{"formula": "Pt4AuSn", "sg": "P21/m", "case": "Al substituting for Pt (next to 1 Au, 10 Pt and 1 Sn), 1 in 16", "xc": "r²SCAN", "lattice constant a [Å]": 4.827, "lattice constant b [Å]": 5.831, "lattice constant c [Å]": 6.973, "mean distance from the doped site to its 12 nearest neighbours [Å]": 2.803, "change in volume per atom [%]": -0.158}
{"formula": "Ag₅CuAl₄", "sg": "Pm", "xc": "r²SCAN", "lattice constant a [Å]": 2.892, "lattice constant b [Å]": 4.511, "lattice constant c [Å]": 12.23}
{"formula": "MgCdZn₂Te₄", "sg": "I-4", "xc": "r²SCAN", "lattice constant a [Å]": 6.338, "lattice constant c [Å]": 12.52}
{"formula": "HfWTi2O8", "sg": "C2", "xc": "r²SCAN", "lattice constant a [Å]": 5.533, "lattice constant b [Å]": 9.811, "lattice constant c [Å]": 5.527}
{"formula": "MgScZr2C", "sg": "P4/mmm", "case": "In substituting for Mg, 1 in 8", "xc": "r²SCAN", "lattice constant a [Å]": 4.602, "lattice constant c [Å]": 4.566, "mean distance from the doped site to its 12 nearest neighbours [Å]": 3.238, "change in volume per atom [%]": -0.376}
{"formula": "Sr₄SiGe₃", "sg": "Pmm2", "xc": "r²SCAN", "lattice constant a [Å]": 4.157, "lattice constant b [Å]": 4.833, "lattice constant c [Å]": 11.35}
{"formula": "FrRb₃Te₂", "sg": "P-4m2", "xc": "r²SCAN", "lattice constant a [Å]": 6.161, "lattice constant c [Å]": 8.713}
{"formula": "Tl₅BiSe₄", "sg": "C2/m", "xc": "PBEsol", "lattice constant a [Å]": 18.48, "lattice constant b [Å]": 4.302, "lattice constant c [Å]": 8.333, "density [g/cm³]": 8.538, "mean distance to the nearest neighbour [Å]": 2.964, "β of the conventional cell [°]": 114.7}
{"formula": "MgCd₃Hg₃Te₇", "sg": "Cm", "xc": "PBEsol", "lattice constant a [Å]": 7.962, "lattice constant b [Å]": 4.597, "lattice constant c [Å]": 26.28}
{"formula": "vanadium diboride", "sg": "P-3m1", "case": "F on the B site (F_B), 1 of 36 replaced", "xc": "r²SCAN", "lattice constant a [Å]": 2.999, "lattice constant c [Å]": 3.035, "mean distance from the doped site to its 3 nearest neighbours [Å]": 1.975, "change in volume per atom [%]": 1.669}
{"formula": "BaCa₂Br₆", "sg": "P-31m", "xc": "HSE06", "lattice constant a [Å]": 7.473, "lattice constant c [Å]": 6.970, "density [g/cm³]": 3.433, "mean distance to the nearest neighbour [Å]": 2.944, "shortest distance between two atoms [Å]": 2.905}
{"formula": "MgZr₂Au₃", "case": "(101)-cut slab, thickness ≈ 12 Å, indexed as {301} in the underlying tetragonal cell", "xc": "PBEsol", "lattice constant a [Å]": 3.109, "lattice constant b [Å]": 11.84, "mean distance to the nearest neighbour [Å]": 2.825, "height between the outermost atoms [Å]": 10.96}
{"formula": "AgScCdAl", "sg": "Pmmm", "xc": "r²SCAN", "lattice constant a [Å]": 4.355, "lattice constant b [Å]": 4.044, "lattice constant c [Å]": 4.354, "density [g/cm³]": 6.329, "mean distance to the nearest neighbour [Å]": 2.971, "mean distance from Cd to its 12 nearest neighbours [Å]": 3.007}
{"formula": "Ti2NbRu3", "sg": "P4/mmm", "xc": "r²SCAN", "lattice constant a [Å]": 3.083, "lattice constant c [Å]": 9.365, "density [g/cm³]": 9.174, "mean distance to the nearest neighbour [Å]": 2.665, "shortest distance between two atoms [Å]": 2.648}
{"formula": "Ba₄Rh₂Ag", "sg": "I-42d", "case": "Cu on the Ag site (Cu_Ag), 1 of 4 replaced", "xc": "r²SCAN", "lattice constant a [Å]": 9.816, "lattice constant c [Å]": 9.481, "mean distance from the doped site to its 8 nearest neighbours [Å]": 3.420, "change in volume per atom [%]": -0.770}
{"formula": "In7AlP2Sb6", "sg": "Pm", "case": "Ti substituting for In (site 3 of 7), 1 in 14", "xc": "r²SCAN", "lattice constant a [Å]": 8.939, "lattice constant b [Å]": 4.466, "lattice constant c [Å]": 12.70, "mean distance from the doped site to its 4 nearest neighbours [Å]": 2.684, "change in volume per atom [%]": -0.820}
{"formula": "SrInB₂O₆", "sg": "R-3", "case": "Al on the B site (Al_B), 1 of 8 replaced", "xc": "r²SCAN", "lattice constant a [Å]": 4.973, "lattice constant c [Å]": 17.35, "mean distance from the doped site to its 3 nearest neighbours [Å]": 1.820, "change in volume per atom [%]": -0.891}
{"formula": "NbMo2ReTe8", "sg": "Pmm2", "xc": "r2SCAN+rVV10", "lattice constant a [Å]": 3.562, "lattice constant b [Å]": 14.20, "lattice constant c [Å]": 6.146}
{"formula": "LaRhSi3", "sg": "I4mm", "experimental value": "a = 4.269, c = 9.829 Å (BaNiSn3 type, powder x-ray diffraction)", "xc": "r²SCAN", "lattice constant a [Å]": 4.272, "lattice constant c [Å]": 9.857}
{"formula": "ZrNbB₂", "sg": "C2", "case": "N on the B site (N_B) (9-fold site), 1 of 14 replaced", "xc": "r²SCAN", "lattice constant a [Å]": 3.373, "lattice constant b [Å]": 9.098, "lattice constant c [Å]": 3.225, "mean distance from the doped site to its 2 nearest neighbours [Å]": 2.281, "change in volume per atom [%]": -0.673}
{"formula": "Sr3V2O8", "sg": "R-3m", "case": "Te substituting for V, 1 in 4", "xc": "r²SCAN", "lattice constant a [Å]": 5.764, "lattice constant c [Å]": 19.90, "mean distance from the doped site to its 4 nearest neighbours [Å]": 1.886, "change in volume per atom [%]": 4.454}
{"formula": "Ti2SiMoC4", "sg": "P3m1", "case": "N substituting for C (next to 1 Si and 3 Ti), 1 in 16", "xc": "r²SCAN", "lattice constant a [Å]": 3.235, "lattice constant c [Å]": 10.81, "mean distance from the doped site to its 4 nearest neighbours [Å]": 1.977, "change in volume per atom [%]": -0.632}
{"formula": "Pb₄SnTe₅", "sg": "Immm", "xc": "r²SCAN", "lattice constant a [Å]": 4.598, "lattice constant b [Å]": 6.502, "lattice constant c [Å]": 23.00}
{"formula": "Ta₈CuN₉", "sg": "R3m", "case": "close dopant pair", "xc": "r²SCAN", "lattice constant a [Å]": 8.983, "lattice constant c [Å]": 17.39, "shortest distance between the two Cu atoms [Å]": 3.131}